First-principles data

Crystal; Case; Theory; Magnetic moment enclosed by the atom-centred spheres of the SiHCl2 at a simulation time of 18.39 fs [μ_B]; Magnetic moment enclosed by the atom-centred spheres of the SiHCl2 at a simulation time of 35.99 fs [μ_B]; Magnetic moment enclosed by the atom-centred spheres of the SiHCl2 at a simulation time of 57.99 fs [μ_B]; Magnetic moment enclosed by the atom-centred spheres of the SiHCl2 at a simulation time of 86.59 fs [μ_B]; Magnetic moment enclosed by the atom-centred spheres of the SiHCl2 at a simulation time of 126.19 fs [μ_B]; Magnetic moment enclosed by the atom-centred spheres of the SiHCl2 at a simulation time of 220.79 fs [μ_B]
Si(111), with one H on each top Si atom, then modified (added HCl: 5.2 per nm²); recoil ejection of SiHCl2 from the surface, kick along the outward normal to the group SiHCl2 as a whole, which has 1 Si-Si bond to the surface and whose Si lies 2.82 Å below the highest atom, 1.15 nm² cell at 0 K, one trajectory after a recoil of 4.954 eV; r²SCAN molecular dynamics; 0.00; 0.00; 0.00; 0.00; 0.00; 0.47